According to HSE12, the (1 0 0) surface of Hf3In4 (P4/mbm, tetragonal) (15.2 Å film) has an electronic density of states near the Fermi level (within about 0.2 eV) of 0.625 states/eV per atom. According to r2SCAN+SOC, the (0 0 1) surface of RuAl8 (I4/mmm, tetragonal) (7.8 Å film) (remark: doubtful) has an electronic density of states near the Fermi level (within about 0.2 eV) of 0.323 states/eV per atom. At the HSE level, a thin film exposing the (10-10) face of FeCo4Pt (about 10 Å thick, with Ni for the outermost Co) shows an electronic density of states near the Fermi level (within about 0.2 eV) of 0.302 states/eV per atom, a spin polarization near EF of -21.90 % and a largest atomic spin magnetic moment of 3.399 Bohr magnetons. According to MGGAC, LaScPd2 (P4/mmm) has an electronic density of states near the Fermi level (within about 0.2 eV) of 0.919 states/eV per atom and a mean magnitude of the group velocity on the Fermi surface of 4.290 10⁵ m/s. According to r²SCAN, the (1 0 0) surface of VPt7 (I4/mmm, tetragonal) (7.8 Å film) has an electronic density of states near the Fermi level (within about 0.2 eV) of 0.981 states/eV per atom, a spin polarization near EF of 13.49 % and a largest atomic spin magnetic moment of 1.731 Bohr magnetons. According to r²SCAN, the (1 0 0) surface of TlSe-type InGaSe2 (12.1 Å film) has an electronic density of states near the Fermi level (within about 0.2 eV) of 0.165 states/eV per atom. At the r2SCAN+SOC level, the (11-20) surface of BaSrF2 (R-3m, rhombohedral) (4.4 Å film) (remark: doubtful: the average over energy may be far from the value at the Fermi level itself, and can even change the other way) shows an electronic density of states near the Fermi level (within about 0.2 eV) of 0.420 states/eV per atom. At the MS1 level, the (001) surface of NbNi2 (I4/mmm) (11.7 Å film) (remark: doubtful: the average over energy may be far from the value at the Fermi level itself, and can even change the other way) shows an electronic density of states near the Fermi level (within about 0.2 eV) of 0.717 states/eV per atom. At the GGA-PBEsol level, Ti2Pt (I4/mmm, tetragonal) shows an electronic density of states near the Fermi level (within about 0.2 eV) of 0.602 states/eV per atom, a mean magnitude of the group velocity on the Fermi surface of 4.672 10⁵ m/s, a Voigt–Reuss–Hill shear modulus of 79.19 GPa, an E_VRH of 206.7 GPa, a C11 of 259.5 GPa and a C12 of 145.1 GPa. At the WC level, the (110) surface of MgNi2Al (P4/mmm) (8.1 Å film) shows an electronic density of states near the Fermi level (within about 0.2 eV) of 0.597 states/eV per atom. According to r2SCAN+SOC, Ti3Ru (Immm) has an electronic density of states near the Fermi level (within about 0.2 eV) of 1.006 states/eV per atom and a mean magnitude of the group velocity on the Fermi surface of 2.726 10⁵ m/s. At the GGA-PBEsol level, the (1 0 0) surface of SrCuGa2Al (I-4m2, tetragonal) (4.2 Å film) shows an electronic density of states near the Fermi level (within about 0.2 eV) of 0.676 states/eV per atom. At the HSE level, a (110) film of YAg2In (about 10 Å thick, with Au for the outermost Ag) shows an electronic density of states near the Fermi level (within about 0.2 eV) of 0.360 states/eV per atom. At the GGA-PBEsol level, the (1 0 0) surface of Pd2Zn5 (P4/mbm, tetragonal) (4.4 Å film) shows an electronic density of states near the Fermi level (within about 0.2 eV) of 0.342 states/eV per atom. At the TASK level, a (10-11) film of PtAg2 (about 11 Å thick ({511} on the underlying cubic axes)) shows an electronic density of states near the Fermi level (within about 0.2 eV) of 0.338 states/eV per atom. At the GGA-PBEsol level, the (0 0 1) surface of Sr2O5I (C2, monoclinic) (5.6 Å film) shows an electronic density of states near the Fermi level (within about 0.2 eV) of 0.510 states/eV per atom.